Simulation summary

Calculations on KIrF₆ (space group R3̄m) with r2SCAN+rVV10 yield a maximum site-projected spin moment of 1.060 μB.

With DFT-PBEsol, we obtain for a (11-20) film of YHfP₂ (~8 Å thick, indexed on the ordered crystal's axes) an electronic density of states near the Fermi level (within about 0.2 eV) of 0.418 states/eV per atom.

With DFT-r2SCAN, we obtain for Rb3TaS2Se2 (space group Fmm2) a ΔEf of -1.41 eV per atom.

With DFT-PBEsol, we obtain for Fe₄Co₂PtNi (space group P4/mmm) an a of 5.126 angstrom and a c-axis lattice parameter of 3.502 angstrom.

With DFT-HSE06, we obtain for Ge incorporated on the Al sublattice (GeAl) (4-fold site) in Ca₂Al₂O₅ (space group Ima2) (1 out of 8) a computed maximum bandgap in the neighbourhood of the Fermi energy of 1.762 eV, a computed E_LUMO − E_HOMO of 1.701 eV, a total magnetic moment per cell of 1 μB and a maximum site-projected spin moment of 0.165 μB.

With DFT-PBEsol, we obtain for Cd₄HgS₄Se (space group Imm2) a ΔEf of -0.54 eV per atom.

Calculations on a neutral N vacancy defect (VN) (site 2 of 3) in LuTaN₂O (space group Pmc2₁) (pure-element reservoirs, 40-atom supercell) with DFT-HSE06 (remark: doubtful: it includes the strain energy of another functional's geometry) yield an E_form of 3.59 eV.

Calculations on SrMgZnSb₂O₈ (space group P3) with DFT-HSE06 yield a ΔEf of -1.84 eV per atom.

Calculations on the RhPtPd₄(001) surface (space group C2/m) (4.2 Å thick layer) with DFT-r2SCAN yield an electronic density of states near the Fermi level (within about 0.2 eV) of 2.062 states/eV per atom.

With PET-OMAD-S (machine-learned potential), we obtain for V₅Cu (space group P2/m) an incompressibility of 170 GPa.

Calculations on LaCsSTe (space group R3m) with r2SCAN+D4 yield a mean atomic volume of 37.5 Å3/atom.

With DFT-PBEsol, we obtain for Ca₃Ni₄In₄ (space group I4̄3m) a mean atomic volume of 20.7 Å3/atom.